{"formula": "amorphous In-Ga-Zn-O (In:Ga:Zn = 3:2:1)", "case": "In atom (bonded to 5 O and 1 H; to 6 O without the defect; 2.24 Å from the defect) at an O vacancy holding one H (charge +1; as H on metal; the missing O was bonded to 4 In; nearest metals In at 2.0 Å, In at 2.2 Å, In at 2.2 Å, In at 2.3 Å and Ga at 3.3 Å)", "xc": "DFT (r2SCAN)", "remark": "not checked against measurements; a learned potential made the glass; without the cell's charged background, about 0.2 eV higher per unit of positive charge; with the core hole its sign may differ", "initial-state In 1s core-level shift (CLS) from the mean In binding energy in the defect-free film [eV]": 0.06, "In 1s binding energy shift in the initial-state approximation, relative to the same atom without the defect [eV]": 0.45}
{"formula": "amorphous In-Ga-O with In:Ga = 3:1", "case": "In atom (bonded to 6 O; 2.83 Å from the defect) at an O vacancy holding two H (charge +2; as one H on metal and a hydroxyl; the missing O was bonded to 4 In; nearest metals In at 2.2 Å, In at 2.2 Å, In at 2.2 Å, In at 2.7 Å and In at 3.8 Å)", "xc": "DFT (r2SCAN)", "remark": "not checked against measurements; a learned potential made the glass; without the cell's charged background, about 0.2 eV higher per unit of positive charge; with the core hole its sign may differ", "initial-state In 1s core-level shift (CLS) from the mean In binding energy in the defect-free film [eV]": 0.33, "In 1s binding energy shift in the initial-state approximation, relative to the same atom without the defect [eV]": 0.40}
{"formula": "amorphous In-Ga-Zn-O (In:Ga:Zn = 5:1:6)", "case": "In atom (bonded to 5 O and 1 H; to 5 O without the defect; 2.06 Å from the defect) at an O vacancy with one H 2.0 Å away (charge -1; as H on metal; the missing O was bonded to 1 In, 1 Ga and 1 Zn; the metals nearest to the vacant site are Zn at 1.6 Å, Ga at 1.7 Å, In at 2.3 Å, Zn at 3.4 Å and In at 3.4 Å)", "xc": "DFT (r2SCAN)", "remark": "not checked against measurements; a learned potential made the glass; it may ionize in a larger cell; metals trap two of the electrons, and in HSE06 such forms are almost never as stable as charge +1; without the cell's charged background, about 0.2 eV higher per unit of positive charge; with the core hole its sign may differ", "initial-state In 1s core-level shift (CLS) from the mean In binding energy in the defect-free film [eV]": -0.18, "In 1s binding energy shift in the initial-state approximation, relative to the same atom without the defect [eV]": -0.22}
{"formula": "amorphous InGaZnO4 (cooled at 3 K/ps)", "case": "In atom (bonded to 5 O; 3.90 Å from the defect) at an O vacancy with one H 2.1 Å away (charge -1; as H on metal; the missing O was bonded to 2 In, 1 Ga and 1 Zn; the metals nearest to the vacant site are In at 1.3 Å, In at 2.1 Å, Ga at 2.3 Å, Zn at 2.7 Å and Ga at 3.4 Å)", "xc": "DFT (r2SCAN)", "remark": "not checked against measurements; a learned potential made the glass; metals trap two of the electrons, and in HSE06 such forms are almost never as stable as charge +1; without the cell's charged background, about 0.2 eV higher per unit of positive charge; with the core hole its sign may differ", "initial-state In 1s core-level shift (CLS) from the mean In binding energy in the defect-free film [eV]": 0.12, "In 1s binding energy shift in the initial-state approximation, relative to the same atom without the defect [eV]": -0.04}
{"formula": "amorphous In-Zn-O with In:Zn = 1:5", "case": "In atom (bonded to 5 O; 3.32 Å from the defect) at an O vacancy (charge 0; the missing O was bonded to 4 Zn; nearest metals Zn at 1.6 Å, Zn at 1.8 Å, Zn at 1.8 Å, Zn at 2.2 Å and Zn at 2.7 Å)", "xc": "DFT (r2SCAN)", "remark": "not checked against measurements; a learned potential made the glass; it may ionize in a larger cell; with the core hole its sign may differ", "initial-state In 1s core-level shift (CLS) from the mean In binding energy in the defect-free film [eV]": 0.20, "In 1s binding energy shift in the initial-state approximation, relative to the same atom without the defect [eV]": 0.01}
{"formula": "amorphous In-Ga-Zn oxide (In:Ga:Zn = 3:1:2)", "case": "In atom (bonded to 6 O; 3.85 Å from the defect) at an O vacancy with one H 3.6 Å away (charge -1; as H on metal; the missing O was bonded to 3 In and 1 Ga; the metals nearest to the vacant site are Zn at 1.5 Å, Ga at 1.6 Å, In at 2.5 Å, Zn at 2.8 Å and Zn at 3.5 Å)", "xc": "DFT (r2SCAN)", "remark": "not checked against measurements; a learned potential made the glass; it may ionize in a larger cell; metals trap two of the electrons, and in HSE06 such forms are almost never as stable as charge +1; without the cell's charged background, about 0.2 eV higher per unit of positive charge; with the core hole its sign may differ", "initial-state In 1s core-level shift (CLS) from the mean In binding energy in the defect-free film [eV]": -0.41, "In 1s binding energy shift in the initial-state approximation, relative to the same atom without the defect [eV]": -0.12}
{"formula": "amorphous In-Ga-O with In:Ga = 1:1", "case": "In atom (bonded to 5 O; to 6 O without the defect; 2.63 Å from the defect) at an O vacancy (charge 0; the missing O was bonded to 3 In and 1 Ga; nearest metals Ga at 1.6 Å, In at 2.1 Å, In at 2.6 Å, In at 2.6 Å and Ga at 3.6 Å)", "xc": "DFT (r2SCAN)", "remark": "not checked against measurements; a learned potential made the glass; with the core hole its sign may differ", "initial-state In 1s core-level shift (CLS) from the mean In binding energy in the defect-free film [eV]": 0.30, "In 1s binding energy shift in the initial-state approximation, relative to the same atom without the defect [eV]": 0.09}
{"formula": "amorphous In-Ga-Zn-O (In:Ga:Zn = 3:1:1)", "case": "In atom (bonded to 6 O; 3.50 Å from the defect) at an O vacancy holding two H (charge +2; as one H on metal and a hydroxyl; the missing O was bonded to 1 In and 2 Ga; nearest metals Ga at 1.9 Å, Ga at 2.2 Å, In at 2.8 Å, In at 3.4 Å and In at 3.5 Å)", "xc": "DFT (r2SCAN)", "remark": "not checked against measurements; a learned potential made the glass; without the cell's charged background, about 0.2 eV higher per unit of positive charge; with the core hole its sign may differ", "initial-state In 1s core-level shift (CLS) from the mean In binding energy in the defect-free film [eV]": -0.33, "In 1s binding energy shift in the initial-state approximation, relative to the same atom without the defect [eV]": 0.12}
{"formula": "amorphous In-Zn-O with In:Zn = 5:1", "case": "In atom (bonded to 5 O; 3.79 Å from the defect) at interstitial H (charge -1; as H on metal; nearest metals In at 1.9 Å, In at 2.0 Å, In at 2.9 Å, In at 3.1 Å and In at 3.3 Å)", "xc": "DFT (r2SCAN)", "remark": "not checked against measurements; a learned potential made the glass; usually not the lowest form at this charge; includes a lasting rearrangement of the glass; without the cell's charged background, about 0.2 eV higher per unit of positive charge; with the core hole its sign may differ", "initial-state In 1s core-level shift (CLS) from the mean In binding energy in the defect-free film [eV]": 0.25, "In 1s binding energy shift in the initial-state approximation, relative to the same atom without the defect [eV]": -0.10}
{"formula": "amorphous In-Ga-Zn oxide (In:Ga:Zn = 2:1:3)", "case": "In atom (bonded to 5 O; to 6 O without the defect; 2.44 Å from the defect) at an O vacancy holding one H (charge +1; as H on metal; the missing O was bonded to 4 In; nearest metals In at 2.1 Å, In at 2.2 Å, In at 2.4 Å, In at 2.7 Å and Zn at 3.0 Å)", "xc": "DFT (r2SCAN)", "remark": "not checked against measurements; a learned potential made the glass; without the cell's charged background, about 0.2 eV higher per unit of positive charge; with the core hole its sign may differ", "initial-state In 1s core-level shift (CLS) from the mean In binding energy in the defect-free film [eV]": 0.58, "In 1s binding energy shift in the initial-state approximation, relative to the same atom without the defect [eV]": 0.49}
{"formula": "amorphous In-Ga-Zn-O (In:Ga:Zn = 10:1:1)", "case": "In atom (bonded to 6 O; 3.44 Å from the defect) at an O vacancy holding one H (charge -1; as H on metal; the missing O was bonded to 3 In and 1 Zn; nearest metals In at 2.1 Å, In at 2.1 Å, Zn at 2.2 Å, In at 2.6 Å and Zn at 3.7 Å)", "xc": "DFT (r2SCAN)", "remark": "not checked against measurements; a learned potential made the glass; it may ionize in a larger cell; metals trap two of the electrons, and in HSE06 such forms are almost never as stable as charge +1; without the cell's charged background, about 0.2 eV higher per unit of positive charge; with the core hole its sign may differ", "initial-state In 1s core-level shift (CLS) from the mean In binding energy in the defect-free film [eV]": -0.16, "In 1s binding energy shift in the initial-state approximation, relative to the same atom without the defect [eV]": -0.34}
{"formula": "amorphous In-Ga-O with In:Ga = 2:1", "case": "In atom (bonded to 5 O; 3.84 Å from the defect) at an O vacancy holding one H (charge -1; as H on metal; the missing O was bonded to 2 In and 1 Ga; nearest metals In at 1.6 Å, Ga at 1.8 Å, In at 2.2 Å, In at 3.5 Å and In at 3.5 Å)", "xc": "DFT (r2SCAN)", "remark": "not checked against measurements; a learned potential made the glass; it may ionize in a larger cell; metals trap two of the electrons, and in HSE06 such forms are almost never as stable as charge +1; without the cell's charged background, about 0.2 eV higher per unit of positive charge; with the core hole its sign may differ", "initial-state In 1s core-level shift (CLS) from the mean In binding energy in the defect-free film [eV]": 0.00, "In 1s binding energy shift in the initial-state approximation, relative to the same atom without the defect [eV]": -0.08}
{"formula": "amorphous In-Zn-O with In:Zn = 1:1", "case": "In atom (bonded to 4 O; to 5 O without the defect; 2.44 Å from the defect) at an O vacancy holding one H (charge +1; as H on metal; the missing O was bonded to 1 In and 2 Zn; nearest metals Zn at 1.8 Å, Zn at 1.9 Å, In at 2.4 Å, In at 3.4 Å and Zn at 3.5 Å)", "xc": "DFT (r2SCAN)", "remark": "not checked against measurements; a learned potential made the glass; without the cell's charged background, about 0.2 eV higher per unit of positive charge; with the core hole its sign may differ", "initial-state In 1s core-level shift (CLS) from the mean In binding energy in the defect-free film [eV]": 0.08, "In 1s binding energy shift in the initial-state approximation, relative to the same atom without the defect [eV]": 0.23}
{"formula": "amorphous form of In₂O₃", "case": "In atom (bonded to 4 O; to 5 O without the defect; 2.51 Å from the defect) at an O vacancy (charge +2; the missing O was bonded to 4 In; nearest metals In at 2.3 Å, In at 2.5 Å, In at 2.5 Å, In at 2.7 Å and In at 3.7 Å)", "xc": "DFT (r2SCAN)", "remark": "not checked against measurements; a learned potential made the glass; without the cell's charged background, about 0.2 eV higher per unit of positive charge; with the core hole its sign may differ", "initial-state In 1s core-level shift (CLS) from the mean In binding energy in the defect-free film [eV]": 0.03, "In 1s binding energy shift in the initial-state approximation, relative to the same atom without the defect [eV]": 0.32}
{"formula": "amorphous In-Ga-Zn oxide (In:Ga:Zn = 1:1:2)", "case": "In atom (bonded to 6 O; 3.97 Å from the defect) at interstitial H (charge -1; as H on metal; nearest metals Zn at 1.7 Å, Zn at 1.8 Å, Zn at 2.8 Å, Zn at 3.0 Å and In at 3.0 Å)", "xc": "DFT (r2SCAN)", "remark": "not checked against measurements; a learned potential made the glass; usually not the lowest form at this charge; without the cell's charged background, about 0.2 eV higher per unit of positive charge; with the core hole its sign may differ", "initial-state In 1s core-level shift (CLS) from the mean In binding energy in the defect-free film [eV]": -0.16, "In 1s binding energy shift in the initial-state approximation, relative to the same atom without the defect [eV]": -0.02}
{"formula": "amorphous In-Ga-Zn-O (In:Ga:Zn = 1:4:1)", "case": "In atom (bonded to 6 O; 2.38 Å from the defect) at an O vacancy (charge +2; the missing O was bonded to 3 In and 1 Ga; nearest metals In at 2.4 Å, In at 2.5 Å, In at 2.5 Å, Ga at 2.5 Å and Ga at 3.2 Å)", "xc": "DFT (r2SCAN)", "remark": "not checked against measurements; a learned potential made the glass; includes a lasting rearrangement of the glass; without the cell's charged background, about 0.2 eV higher per unit of positive charge; with the core hole its sign may differ", "initial-state In 1s core-level shift (CLS) from the mean In binding energy in the defect-free film [eV]": -0.18, "In 1s binding energy shift in the initial-state approximation, relative to the same atom without the defect [eV]": 0.12}
{"formula": "amorphous In-Ga-Zn-O (In:Ga:Zn = 2:3:1)", "case": "In atom (bonded to 6 O; 3.97 Å from the defect) at an O vacancy with one H 3.4 Å away (charge -1; as H on metal; the missing O was bonded to 2 In, 1 Ga and 1 Zn; the metals nearest to the vacant site are In at 1.5 Å, In at 1.8 Å, In at 2.6 Å, In at 2.8 Å and Ga at 3.4 Å)", "xc": "DFT (r2SCAN)", "remark": "not checked against measurements; a learned potential made the glass; metals trap two of the electrons, and in HSE06 such forms are almost never as stable as charge +1; without the cell's charged background, about 0.2 eV higher per unit of positive charge; with the core hole its sign may differ", "initial-state In 1s core-level shift (CLS) from the mean In binding energy in the defect-free film [eV]": -0.15, "In 1s binding energy shift in the initial-state approximation, relative to the same atom without the defect [eV]": 0.02}
{"formula": "amorphous In-Ga-O with In:Ga = 1:2", "case": "In atom (bonded to 5 O; 3.61 Å from the defect) at an O vacancy holding one H (charge +1; as H on metal; the missing O was bonded to 2 Ga; nearest metals Ga at 1.8 Å, Ga at 2.0 Å, Ga at 2.7 Å, In at 3.3 Å and In at 3.6 Å)", "xc": "DFT (r2SCAN)", "remark": "not checked against measurements; a learned potential made the glass; without the cell's charged background, about 0.2 eV higher per unit of positive charge; with the core hole its sign may differ", "initial-state In 1s core-level shift (CLS) from the mean In binding energy in the defect-free film [eV]": 0.74, "In 1s binding energy shift in the initial-state approximation, relative to the same atom without the defect [eV]": 0.10}
{"formula": "amorphous In-Zn-O with In:Zn = 1:3", "case": "In atom (neighbours O at 2.05, 2.17, 2.19, 2.27 and 2.29 Å; nearest metal Zn at 2.96 Å; 3.04 Å from the defect) at interstitial H (charge +1; as a hydroxyl; nearest metals Zn at 2.3 Å, Zn at 2.5 Å, In at 2.8 Å, In at 2.8 Å and In at 3.0 Å)", "xc": "DFT (r2SCAN)", "remark": "not checked against measurements; a learned potential made the glass; includes a lasting rearrangement of the glass; without the cell's charged background, about 0.2 eV higher per unit of positive charge; with the core hole its sign may differ", "initial-state In 1s core-level shift (CLS) from the mean In binding energy in the defect-free film [eV]": 0.40, "In 1s binding energy shift in the initial-state approximation, relative to the same atom without the defect [eV]": 0.41}
{"formula": "amorphous In-Zn oxide (In:Zn = 1:2)", "case": "In atom (bonded to 4 O and 1 H; to 5 O without the defect; 1.90 Å from the defect) at an O vacancy with one H 4.2 Å away (charge -1; as H on metal; the missing O was bonded to 2 In and 2 Zn; the metals nearest to the vacant site are In at 1.6 Å, Zn at 2.0 Å, Zn at 2.5 Å, In at 3.1 Å and Zn at 3.3 Å)", "xc": "DFT (r2SCAN)", "remark": "not checked against measurements; a learned potential made the glass; it may ionize in a larger cell; metals trap two of the electrons, and in HSE06 such forms are almost never as stable as charge +1; without the cell's charged background, about 0.2 eV higher per unit of positive charge; with the core hole its sign may differ", "initial-state In 1s core-level shift (CLS) from the mean In binding energy in the defect-free film [eV]": 0.08, "In 1s binding energy shift in the initial-state approximation, relative to the same atom without the defect [eV]": -0.06}
{"formula": "amorphous In-Ga-Zn-O (In:Ga:Zn = 4:1:1)", "case": "In atom (bonded to 5 O; 3.08 Å from the defect) at an O vacancy holding one H (charge +1; as H on metal; the missing O was bonded to 3 In; nearest metals In at 2.1 Å, In at 2.3 Å, In at 2.5 Å, In at 3.1 Å and In at 3.2 Å)", "xc": "DFT (r2SCAN)", "remark": "not checked against measurements; a learned potential made the glass; without the cell's charged background, about 0.2 eV higher per unit of positive charge; with the core hole its sign may differ", "initial-state In 1s core-level shift (CLS) from the mean In binding energy in the defect-free film [eV]": 0.20, "In 1s binding energy shift in the initial-state approximation, relative to the same atom without the defect [eV]": 0.13}
{"formula": "amorphous In-Ga oxide (In:Ga = 1:5)", "case": "In atom (with a share of the trapped electrons; neighbours O at 2.09, 2.18, 2.23 and 2.42 Å; nearest metal Ga at 2.58 Å; 3.24 Å from the defect) at an O vacancy holding one H (charge -1; as H on metal; the missing O was bonded to 3 Ga; nearest metals Ga at 1.7 Å, Ga at 1.8 Å, Ga at 2.2 Å, In at 3.2 Å and Ga at 3.4 Å)", "xc": "DFT (r2SCAN)", "remark": "not checked against measurements; a learned potential made the glass; metals trap two of the electrons, and in HSE06 such forms are almost never as stable as charge +1; without the cell's charged background, about 0.2 eV higher per unit of positive charge; with the core hole its sign may differ", "initial-state In 1s core-level shift (CLS) from the mean In binding energy in the defect-free film [eV]": 0.13, "In 1s binding energy shift in the initial-state approximation, relative to the same atom without the defect [eV]": 0.50}
{"formula": "amorphous In-Ga-Zn-O (In:Ga:Zn = 4:2:3)", "case": "In atom (bonded to 5 O; 3.97 Å from the defect) at an O vacancy holding one H (charge -1; as H on metal; the missing O was bonded to 1 In, 1 Ga and 2 Zn; nearest metals Ga at 1.7 Å, Zn at 1.9 Å, Zn at 1.9 Å, In at 2.6 Å and Ga at 3.2 Å)", "xc": "DFT (r2SCAN)", "remark": "not checked against measurements; a learned potential made the glass; metals trap two of the electrons, and in HSE06 such forms are almost never as stable as charge +1; without the cell's charged background, about 0.2 eV higher per unit of positive charge; with the core hole its sign may differ", "initial-state In 1s core-level shift (CLS) from the mean In binding energy in the defect-free film [eV]": 0.19, "In 1s binding energy shift in the initial-state approximation, relative to the same atom without the defect [eV]": 0.02}
{"formula": "amorphous In-Zn-O with In:Zn = 2:1", "case": "In atom (with a share of the trapped electrons; neighbours O at 2.12, 2.19, 2.19, 2.32 and 2.34 Å; nearest metal In at 2.87 Å; 2.07 Å from the defect) at an O vacancy holding one H (charge -1; as H on metal; the missing O was bonded to 3 In; nearest metals In at 1.8 Å, In at 2.1 Å, In at 2.7 Å, In at 3.5 Å and In at 3.6 Å)", "xc": "DFT (r2SCAN)", "remark": "not checked against measurements; a learned potential made the glass; it may ionize in a larger cell; metals trap two of the electrons, and in HSE06 such forms are almost never as stable as charge +1; without the cell's charged background, about 0.2 eV higher per unit of positive charge; with the core hole its sign may differ", "initial-state In 1s core-level shift (CLS) from the mean In binding energy in the defect-free film [eV]": -0.05, "In 1s binding energy shift in the initial-state approximation, relative to the same atom without the defect [eV]": 0.26}